An isolated sheet of Ge₂Bi₂Se₅ (biaxially strained in plane by +0.5%) was studied in mTASK, where its electron affinity χ equals 4.22 eV. Within HSE12, an isolated sheet of Sn₂SeTe is found to have an electron affinity χ of 3.35 eV. Within PBEsol+D3, an isolated sheet of SnGeSe₄ is found to have an electron affinity χ of 5.39 eV. Within HSE06, an isolated sheet of TiHf₃S₈ (using the Hf₃TiSe₈ cell parameters) is found to have an electron affinity χ of 5.33 eV. An isolated sheet of Ge₂S₃Se was studied in r2SCAN-L, where its electron affinity χ equals 5.59 eV. Within r2SCAN, an isolated sheet of GeSb₂Se₄ (remark: doubtful) is found to have an electron affinity χ of 4.63 eV. Within LDA, an isolated sheet of WSSe (remark: doubtful) is found to have an electron affinity χ of 4.20 eV. An isolated sheet of GeBiSbTe₄ (biaxially strained in plane by +2.4%) was studied in r2SCAN (remark: doubtful), where its electron affinity χ equals 5.19 eV. Within PBE0@PBE, an isolated sheet of Sn₂SSe (biaxially strained in plane by +0.75%) is found to have an electron affinity χ of 2.86 eV. Within rSCAN, an isolated sheet of PbI₂ (biaxially strained in plane by -0.5%) is found to have an electron affinity χ of 3.82 eV. Within LDA, an isolated sheet of CrCoS₂Br₂ (uniaxially strained by +2% along a shortest lattice vector, transverse dimensions unchanged) is found to have an electron affinity χ of 5.71 eV. An isolated sheet of ScGeBiTe₄ (biaxially strained in plane by +3%) was studied in LDA (remark: doubtful), where its electron affinity χ equals 5.24 eV.